First-principles data

Sc(acac)3 adsorbed on Al/Sc-terminated Al3Sc(111), acac: acetylacetonate by RPBE//rev-vdW-DF2 (remark: the same calculation in rev-vdW-DF2 missed its lab check) → adsorption energy (negative if bound) 0.71 eV, formation energy (against Sc(s), CH4(g), H2O(g) and H2(g)) 13.76 eV
the gas-phase reaction MoCl5 + SiH(OSiH3)3 → MoHCl4 + SiCl(OSiH3)3, second reactant: a molecular model of a hydride; surface modeled: silica by transition-state theory with Eckart tunneling on PBE0-D3(BJ)//ωB97X-D3(BJ) (remark: not checked against measurements) → log10 of the rate constant in cm³ molecule⁻¹ s⁻¹ (100 °C, high-pressure limit) -20.1, log10 of the rate constant in cm³ molecule⁻¹ s⁻¹ (200 °C, high-pressure limit) -19.3, log10 of the rate constant in cm³ molecule⁻¹ s⁻¹ (300 °C, high-pressure limit) -18.7, log10 of the rate constant in cm³ molecule⁻¹ s⁻¹ (400 °C, high-pressure limit) -18.3
an adatom of Cr on free-standing monolayer h-BN by dielectric-dependent range-separated hybrid r2SCAN (remark: such values missed their lab check) → transition level above valence band (+1/0) 2.88 eV, transition level relative to the vacuum level (+1/0) -4.97 eV
CH on Se's site in free-standing monolayer 1T-PtSe2 by r2SCAN+rVV10 (remark: such values missed their lab check) → transition level above valence band (+1/0) -0.14 eV, transition level below conduction band (+1/0) 1.71 eV, transition level relative to the vacuum level (+1/0) -6.09 eV, transition level above valence band (0/-1) 0.69 eV, transition level below conduction band (0/-1) 0.89 eV, transition level relative to the vacuum level (0/-1) -5.26 eV
YCuAl [P-62m], r2SCAN structure by PBEsol + Boltzmann transport with a constant mean free path (remark: the same calculation in r2SCAN missed its lab check) → ordinary weak-field Hall coefficient at 295 K (negative if electron-like) (field along a) 1.24 ×10⁻¹⁰ m³/C, ordinary weak-field Hall coefficient at 295 K (negative if electron-like) (field along c) 0.975 ×10⁻¹⁰ m³/C, ordinary weak-field Hall coefficient at 295 K (negative if electron-like) (averaged over directions) 1.15 ×10⁻¹⁰ m³/C
α-quartz SiO2(0001), geminal silanol coverage 9.7 nm⁻², after F replacement of 6.3 nm⁻² OH, 1.44 nm² supercell by rev-vdW-DF2//r2SCAN+rVV10 → shift of the vacuum level from the unmodified surface (against the potential deep in the slab) 0.46 eV
bare (0001) face of ruthenium, tetrakis(dimethylamido)hafnium adsorbed on a full inhibitor layer of bis(dimethylamino)dimethylsilane (bound by SiMe2(NMe2)2 → SiC6H17N2* + ½ H2; 1.9 per nm²), less one molecule per cell,, surface cell area 1.57 nm² by transition-state theory on rev-vdW-DF2//r2SCAN+rVV10 (remark: not checked against measurements; with estimated vibrations) → Arrhenius activation energy of molecular desorption (250 °C) 0.90 eV, log10 of the rate constant of molecular desorption in s⁻¹ (150 °C) 8.4, log10 of the rate constant of molecular desorption in s⁻¹ (250 °C) 10.5, log10 of the rate constant of molecular desorption in s⁻¹ (350 °C) 11.8
gaseous SiOBr, name: bromooxosilicon by binary-encounter-Bethe (BEB) theory on Hartree-Fock orbitals with an ωB97M-V threshold (remark: not checked against measurements) → peak total electron-impact ionization cross section 7.73 Å², electron energy at the peak of the ionization cross section 72 eV
V_N near the Si3N4/GaN interface on the polar faces of GaN, a-Si3N4/GaN(0001) Ga-face, interface 1, 3.7 Å into the a-Si3N4, site bonded to 3 Si by r2SCAN (remark: one site in one model; the defect moves or rebonds away from this site; includes a wider rearrangement of the stack; not converged with the cell's size; the same calculation in HSE06 missed its lab check) → effective correlation energy U (charge 0) -0.22 eV
Ga dangling bond back-bonded to three N atoms near the interface of SiO2 on the polar faces of Al0.25Ga0.75N, 0.6 Å into Al0.25Ga0.75N from its metal-face (0001) plane, which forms interface 1 with SiO2 by HSE06 (remark: one site in one model) → net spin moment (charge state +1) 0.00 μB, length of the Ga atom's shortest bond, to N (charge state +1) 1.867 Å, intrinsic atomic orbital (IAO) charge of the Ga atom (charge state +1) 0.97 e
Ta3Be2 [P4/mbm, tetragonal], grain-boundary-free, perfectly rough surfaces (p = 0), orientationally averaged by RPBE + a Boltzmann size-effect model (remark: not checked against measurements; its bulk resistivity comes from a calculation that missed its lab check; the phonons aren't converged) → square-wire resistivity at 295 K (5 nm wide) 54.2 μΩ cm, square-wire resistivity at 295 K (10 nm wide) 43.8 μΩ cm, square-wire resistivity at 295 K (20 nm wide) 38.8 μΩ cm, square-wire resistivity at 295 K (50 nm wide) 36.0 μΩ cm
isolated slab with 4 metal-atom layers built from bulk ferroelectric Pca21 HfO2 in the (100) orientation, polar c axis, coverage of 2 H2O per 25 Å² on each face by r2SCAN+rVV10 (remark: not checked against measurements; sensitive to the arrangement of H; the k-mesh can miss a band edge) → ionisation energy (mean of both faces) 6.00 eV, electron affinity (mean of both faces) 0.92 eV, computed band gap (counting any surface states) 5.08 eV
beta-silicon nitride [P63/m, hexagonal], substitutional Mg impurity at the Si site (Mg(Si)), charge 0, spin 1, about Cs symmetry, nucleus: N with 2 Si at 1.73 Å and 1 Mg at 2.02 Å, 3.09 Å from the atom with the most spin by HSE06 → net p spin on the atom (in its PAW sphere) 0.460 electrons
fluorinated wurtzite ZnO(10-10), with 11.9 F per nm², reaction Zn* + F* + SiBr4(g) → ZnBr* + SiFBr3(g) at a top Zn atom (originally bonded to 4 F and 1 O), 1.34 nm² cell by r2SCAN+rVV10 (remark: not checked against measurements; the surface is metastable, as it has a lower form) → reaction energy of the ligand's uptake -1.32 eV
Si2H6* + F* -> SiH3SiH2* + HF* step on the Si-terminated tetragonal WSi2(112) slab by harmonic transition-state theory on r2SCAN+rVV10//rev-vdW-DF2 (remark: the same calculation in rev-vdW-DF2 missed its lab check on barriers) → log10 of the forward rate constant in s⁻¹ (200 °C, per site at unit coverages) -8.5, log10 of the forward rate constant in s⁻¹ (300 °C, per site at unit coverages) -4.9, log10 of the forward rate constant in s⁻¹ (400 °C, per site at unit coverages) -2.4, log10 of the backward rate constant in s⁻¹ (300 °C, per site at unit coverages) 2.4
zinc blende ZnSe, B interstitial (B(i)) by r2SCAN with HSE06 band edges (remark: a lower state may be missing; the host's gap may be too narrow) → transition level above valence band (+1/0) 1.68 eV, transition level below conduction band (+1/0) 0.74 eV, transition level above valence band (0/-1) 2.20 eV, transition level below conduction band (0/-1) 0.22 eV
wurtzite AlN with La on 16.7% of the cation sites, (0001) film at -1% biaxial strain, one quasi-random Al40La8N48 cell, uniform polarization reversal through the layered hexagonal structure by r2SCAN+rVV10 (remark: this method missed its lab check; real films switch at far lower fields) → intrinsic coercive field from the path's steepest slope (forward) 47.2 MV/cm, intrinsic coercive field from the path's steepest slope (backward) 46.7 MV/cm
adsorbate-free Cu (111) facet, Mo atom (in Cl4Mo; bonded to 4 Cl, and to 3 Cu of the surface) of the adsorbed product of the step MoCl5 → MoCl4* + Cl*, coverage 1.14 × 10¹⁴ cm⁻² by RPBE ΔSCF on r2SCAN+rVV10 geometries (remark: not checked against measurements; the product may have lower forms; about the mean of a spin-split line; less sure for a transition metal in a compound) → core-level Mo 3d5/2 binding-energy shift (relative to Mo bonded to 6 C in gaseous hexacarbonylmolybdenum, after adding the adsorbate-free surface's work function) -2.08 eV
cadmium telluride [F-43m, cubic], coherent twin boundary with (111) as the twin plane, rotational twin, free-electron concentration 2×10²⁰ cm⁻³ by LDA on r2SCAN geometries (remark: not checked against measurements) → fault energy 8.0 mJ/m²
gas-phase ion-pair formation e⁻ + ZnCl2(SMe2) → ZnCl(SMe2)⁺ + Cl⁻ + e⁻ by ωB97M-V//ωB97X-D3(BJ) (remark: not checked against measurements) → thermochemical threshold energy at 0 K 6.97 eV
Al(CH3) on Ir(211), supercell area of 1.09 nm² by optB88-vdW//rev-vdW-DF2 (remark: not checked against measurements) → mean formation energy per adsorbate (0.9 per nm², against Al(s), CH4(g) and H2(g)) -2.35 eV, mean formation energy per adsorbate (2.7 per nm², against Al(s), CH4(g) and H2(g)) -2.37 eV, mean formation energy per adsorbate (3.7 per nm², against Al(s), CH4(g) and H2(g)) -2.28 eV, mean formation energy per adsorbate (5.5 per nm², against Al(s), CH4(g) and H2(g)) -2.04 eV, mean formation energy per adsorbate (6.4 per nm², against Al(s), CH4(g) and H2(g)) -1.97 eV, mean formation energy per adsorbate (8.2 per nm², against Al(s), CH4(g) and H2(g)) -1.85 eV
the reaction Si3H8* → SiH3SiH2* + SiH3* on Si-terminated C54-TiSi2(111) by rev-vdW-DF2 (remark: this method missed its lab check; an earlier saddle may be higher; it probably has a faster way to split) → activation barrier from the adsorbed reactant 0.29 eV, energy of the transition state relative to the gas-phase reactant -0.51 eV
alpha-alumina, Co interstitial (Co(i)), total spin moment of 2 μB in the +3 charge state and 3 μB in the +2 charge state, with a metastable structure in the +3 charge state by HISS (remark: a lower electronic state was found; such values missed their lab check) → emission width at 0 K (electron capture at charge +3) 0.89 eV
Mg-doped polar orthorhombic HfO2 (Pca2₁) with Mg on 3.12% of cation sites and charge-compensating vacancies on 1.56% of O sites, ε_biax = -2%, (111) film, one Hf31MgO63 SQS, monodomain, axes: 1 long, 3 along P (P = 0 in fluorite) by r2SCAN (remark: not checked against measurements) → piezoelectric constant e33 -1.42 C/m², piezoelectric constant e31 -1.28 C/m², piezoelectric constant e32 -1.43 C/m², piezoelectric constant e15 -0.20 C/m², piezoelectric constant e24 0.66 C/m²